Br (space group #57); rVV10; electron effective mass m* 1.05 m0
C2H4As4 (space group Cc); HSE06+D3(BJ); electron effective mass m* 0.68 m0